Computed values

zirconium molybdenum boride (ZrMo2B4) (Immm) by DFT-PBEsol => Θ_D (elastic) 798.2 K
Fe6BSiGe (P-6) by SevenNet-0 (machine-learned potential) => Θ_D (elastic) 429.5 K
Pt5NiCu6 intermetallic (Immm) by DFT-PBEsol => Θ_D (elastic) 296.3 K
Cs2CuAuBr6 (I4/mmm) by DFT-PBEsol => Θ_D (elastic) 132.2 K
Cs3AlGa2Bi3H3 (R3) by DFT (LDA) => Θ_D (elastic) 184.2 K
Ti2N2O (Cmc21) by DFT-PBEsol => Θ_D (elastic) 415.3 K
scandium manganese sulfide (ScMnS2) (P4/mmm) by PET-OMat-S (machine-learned potential) => Θ_D (elastic) 425.3 K
LaZnIn intermetallic (C2/m) by DFT-r2SCAN => Θ_D (elastic) 258.7 K